DFT results

PBEsol at r²SCAN's lattice predicts that interstitial H next to interstitial H in alpha-SnO in P4/nmm (charge 0, C4v symmetry) has a bond length r(H–H) in the defect center of 0.780 angstrom.